Calculated properties

r2SCAN gives KAgMnCl6 (potassium silver manganese chloride) (P312, trigonal) (remark: doubtful) a mean electron effective mass of 4.30 electron masses.
PBEsol gives Hg3Cd5S7Se (P3m1) a formation energy of -0.4 eV per atom.
HSE06 gives Rh4CoSi2 (R-3m) (spins parallel) a net magnetic moment of 0.4 μB per atom.
HISS gives Cu3CS4 (I-42m, tetragonal) (-1% uniaxial strain along [001]) an energy relative to the unstrained cell of 0.321 meV/atom and a uniaxial stress, positive in tension of -0.753 GPa.
optPBE-vdW predicts that Zn2STe (R3m) has a volume of 25 Å³ per atom.
N12 gives Sn2SiGeO8 (Pmma, orthorhombic) a calculated band gap of 1.8 eV.
HSE06 predicts that Ca2LaInS4 (calcium lanthanum indium sulfide) (Imma, orthorhombic) (Imma order with 46% unlike pairs) (remark: doubtful: it includes the strain energy of another functional's geometry) has an energy relative to the P2/m order of 0.369 meV/atom.
PET-OMAD-S (machine-learned potential) predicts that Al5P2As2Sb (R3m) has a shear modulus (Hill average) of 33.83 GPa, a Young's modulus (Hill average) of 87.11 GPa, an elastic constant C11 of 117.4 GPa, an elastic constant C12 of 47.51 GPa, an elastic constant C13 of 37.93 GPa and an elastic constant C33 of 133.6 GPa.
PBEsol predicts that IrCuMgGa (I-4m2) has a volume of 14 Å³ per atom.
rVV10 gives C18H12N2Se2 (P-1, triclinic) (at 2 GPa) a density of states within about 0.4 eV of the Fermi level of 0.056 states/eV per atom.
HSE06 gives Y2MnZrS6 (yttrium manganese zirconium sulfide) (R3, rhombohedral) (spins parallel) a net magnetic moment of 0.5 μB per atom.
PET-OMat-S (machine-learned potential) gives Fe2Hf3Si4 (iron hafnium silicide) (C2/m, monoclinic) a shear modulus (Hill average) of 89.13 GPa, a Young's modulus (Hill average) of 226.8 GPa, a Poisson's ratio (Hill average) of 0.273, a longitudinal speed of sound in a polycrystal of 5.543 km/s, a transverse speed of sound in a polycrystal of 3.100 km/s and an elastic Debye temperature of 415.6 K.
r2SCAN+rVV10 predicts that Ti2HgBr4 (C2/m) has a lattice constant a of 18.51 Å, a lattice constant b of 3.403 Å, a lattice constant c of 6.146 Å, a density of 5.294 g/cm³, a mean distance to the nearest neighbour of 2.712 Å and a β of the conventional cell of 93.29 °.
PBEsol predicts that Fe3Cu4 (R3) has a volume of 11 Å³ per atom.
vdW-DF3-opt2 predicts that Sc4C2SbAs (P-6m2, hexagonal) (+1% biaxial strain in the (11-20) plane) has a density of states within about 0.2 eV of the Fermi level of 0.308 states/eV per atom, an energy relative to the unstrained cell of 1.844 meV/atom and a mean in-plane stress, positive in tension of 1.984 GPa.
HSE06 predicts that BeZnPb2As4 (I-42m) has a calculated band gap of 0.0 eV.
HSE06 predicts that InHF2 (P6_3/mmc, hexagonal) has a volume of 20 Å³ per atom.
PBEsol gives intermetallic Ti4Ag3AuCd8 (I4/mmm, tetragonal) a volume of 18 Å³ per atom.
SevenNet-0 (machine-learned potential) predicts that NdRh6Ge4 (neodymium rhodium germanide) (P-6m2, hexagonal) has a bulk modulus of 168 GPa.
PBEsol+SOC predicts that Sr2CrTaO6 (strontium chromium tantalum oxide) (P4/mcc, tetragonal) (remark: not the ground state) has a net magnetic moment of 0.3 μB per atom.
LDA gives PdSi2 (palladium silicide) (I4/mmm, tetragonal) (remark: doubtful: it includes the strain energy of another functional's geometry) a formation energy of 0.0 eV per atom.
Measurements on unstrained BiFeO3 (perovskite, R3c) find an ordered moment of 3.7 μB (for Fe, neutron diffraction). r2SCAN+rVV10 gives rhombohedral BiFeO3 (R3c, rhombohedral) (+5.4% shear strain between [0001] and [11-20]) a largest spin moment on one atom of 3.864 μB, an energy relative to the unstrained cell of 4.538 meV/atom and a shear stress of 2.196 GPa.
GW (G₀W₀@r2SCAN) predicts that CH3F (P2_1/c, monoclinic) (at 4 GPa) (remark: doubtful: the cells may differ in a second way, such as a distortion that only some of them made, so their differences needn't come from the stated change) has a calculated band gap of 11.3 eV.
r2SCAN predicts that Au2SiSe3 (Cmc2_1, orthorhombic) has a density of 6.807 g/cm³, a mean distance to the nearest neighbour of 2.341 Å, a lattice constant a of 12.70 Å, a lattice constant b of 8.229 Å, a lattice constant c of 6.152 Å and a mean distance from the Au site to its 4 nearest neighbours of 2.764 Å.
HSE06 gives vacancy-ordered double perovskite Rb2PtCl6 (Fm-3m, cubic) (-0.5% biaxial strain in the (001) plane) a calculated smallest direct gap of 3.247 eV.
LDA gives TiMo2S6 (P-31m) (on the lattice of TiSn2S6) a net magnetic moment of 0.0 μB per atom.
r2SCAN predicts that Pb3ZnSTe3 (R3m, rhombohedral) has a hole mass (harmonic mean over directions) of 0.688 m_e and a median energy of the optical transitions of 3.963 eV.
r2SCAN predicts that Fe3GaN (iron gallium nitride) (Cmcm, orthorhombic) (remark: doubtful) has a formation energy of 0.0 eV per atom.
r2SCAN gives intermetallic YbPt (Pm-3m, cubic) (+2.4% biaxial strain in the (111) plane) (remark: doubtful) a mean Fermi velocity of 0.348 10⁵ m/s.
r2SCAN+D3(BJ) predicts that NbTeSe (P-3m1, trigonal) has a formation energy of -0.7 eV per atom.
HSE06 gives intermetallic HgCu7 (Fm-3m, cubic) a calculated band gap of 0.0 eV.
PBEsol gives intermetallic FeCo2Ru5 (Cmmm, orthorhombic) (remark: not the ground state) a density of 11.53 g/cm³, a mean distance to the nearest neighbour of 2.559 Å, a lattice constant a of 7.278 Å, a lattice constant b of 7.345 Å, a lattice constant c of 3.659 Å and a mean distance from the Ru site to its 12 nearest neighbours of 2.588 Å.